formula	space group	case	theory	remark	result	observed
ZrSi2-type LuGe$_{2}$	-	(130) face	r2SCAN	-	surface energy per unit area 1.06 J m-2	-
(CH8N5)(C4N5)	P21	-	r2SCAN	-	incompressibility 11 GPa	-
Zr$_{4}$GeN$_{2}$	No. 63	-	r2SCAN	-	volume per atom 15.6 Å³/atom	-
SrSnBr$_{4}$	No. 12	-	r2SCAN's bands fitted to HSE06's (with spin-orbit coupling)	-	HSE06+SOC band gap of the bands used 3.25 eV	-
sodium perrhenate	No. 88	-	r2SCAN	-	magnetic moment per atom 0.00 μ_B/atom	-
Cu$_{2}$Sn	No. 129	-	vdW-DF3-opt2	-	computed E$_{g}$ 0.00 eV	-
Sc$_{3}$IrAg$_{2}$	No. 65	-	r2SCAN	-	E$_{f}$ -0.57 eV/atom	-
tokyoite (Ba$_{2}$MnV$_{2}$O$_{8}$(OH))	-	-	r2SCAN+U	-	computed direct band gap 1.01 eV; computed SOC-corrected band gap 1.00 eV	-
ordered Zr$_{0.5}$Ti$_{1.5}$Ge	No. 107	(110) face	r2SCAN	-	work function Φ 3.26 eV	-
NbVO$_{5}$	No. 9	-	DD-r2SCANH with spin-orbit coupling	-	DD-r2SCANH minimum direct gap minus fundamental gap 0.14 eV	-
BaSrDySbO$_{6}$	No. 216	-	HSE06	4f levels left out	computed E$_{g}$ 5.52 eV	-
Y$_{5}$Zr$_{3}$N$_{8}$	No. 166	-	phonons alone in r2SCAN, at 300 K	-	r2SCAN electron mean free path at room temperature, including any spin-orbit correction 9.9 nm; phonon-limited electrical resistivity at room temperature (r2SCAN, including any spin-orbit correction) 14.99 μΩ cm	-
Ba$_{2}$CrNbO$_{6}$	No. 194	-	r2SCAN	-	magnetic moment per atom 0.00 μ_B/atom	-
Ga$_{2}$Si	No. 141	-	r2SCAN	-	E$_{f}$ 0.39 eV/atom	-
Re$_{2}$C	No. 194	-	Ziman's formula (on r2SCAN's electron-phonon coupling, with PBEsol's spin-orbit correction)	-	(1/ρ)(dρ/dT) of the phonon-limited resistivity at room temperature in r2SCAN with any SOC correction 0.436 % per K	-
InSiTe$_{3}$	No. 162	-	r2SCAN	-	electron-phonon coupling strength calculated with r2SCAN for 0.05 added electrons per atom 0.27; Allen-Dynes logarithmic average frequency ω$_{ln}$ for n-type doping of 0.05 carriers per atom, calculated with r2SCAN 9.8 meV; superconducting T$_{c}$ from an anisotropic r2SCAN calculation with 0.05 extra electrons/atom 0.0 K; T$_{c}$ at 0.05 e/atom electron doping (r2SCAN) 0.0 K	-
CdZn3S4	P-43m	-	r2SCAN+rVV10	-	E$_{f}$ -0.91 eV/atom	-
TiGe$_{4}$O$_{10}$	No. 2	-	r2SCAN	-	E$_{f}$ -2.10 eV/atom	-
Tl2SeBr2Cl4	I4/m	-	HSEsol	-	ε(0) 21.8	-
Hf$_{2}$Pt$_{3}$	No. 63	-	r2SCAN+rVV10	-	E$_{f}$ -1.18 eV/atom	-
La4N3F	Pm-3m	-	PBEsol	-	e-ph-limited resistivity at room temperature, minimised over current direction 36.66 μΩ cm; maximum-to-minimum directional resistivity ratio 1.00; phonon-limited electrical resistivity at 77 K from the Ziman formula 4.06 μΩ cm; phonon-limited temperature coefficient of resistivity α (300 K) 0.389 % per K; Drude transport lifetime τ$_{tr}$ at room temperature 6.6 fs; DFT-PBEsol intraband plasma frequency 4.49 eV	-
Cu$_{2}$TiSe$_{3}$	No. 12	-	derived from AMSET without the carriers' screening of phonons (r2SCAN's bands fitted to HSE06's, with spin-orbit coupling), and from the phonons' Boltzmann equation (r2SCAN+rVV10)	-	maximum n-type thermoelectric figure of merit at 600 K (κ$_{L}$ scaled from 300 K) 0.657	-
La$_{3}$Mg$_{2}$TaO$_{9}$	No. 14	-	HSE06	-	computed direct band gap 5.42 eV; computed SOC-corrected band gap 5.35 eV; density 6.90 g/cc; formation energy ΔE$_{cp}$ relative to the most competing phases 10 meV/atom	LaMg0.6667Ta0.3333O3 (alloy, perovskite): optical gap = 4.6 eV (powder, diffuse reflectance)
Zr$_{6}$FeTe$_{2}$	No. 189	-	r2SCAN	-	rigidity modulus 60 GPa; tensile modulus 153 GPa	-